With r²SCAN shifted to the HSE06 gap, we obtain for CaMgSe2 (R3m, no. 160) an ordinary index no at 589 nm (E ⊥ c) of 2.48 and a refractive index along the c axis at 589 nm of 2.56. Calculations on K2Ag2Te3 (Cmcm) with r²SCAN+rVV10 yield a N(EF) with SOC of 0.08 per eV per atom. Calculations on Fe4Ir2AlSi (P-4m2, no. 115) with r²SCAN yield a Re εr at 633 nm wavelength of -0.72 and an imaginary part of the dielectric constant at a wavelength of 633 nm of 34. Calculations on YZr2Zn3 (P4/mmm, no. 123) with r²SCAN yield an unscreened intraband plasma energy of 2.82 eV, an unscreened plasma energy (minimum over polarisation directions) of 2.51 eV, a position of the lowest plasmon resonance of 14.39 eV, a solar absorptance of an opaque sample of 47 %, a light transmittance τv of a 10 nm layer of 20 % and a hyperbolic bandwidth of 0.00 eV.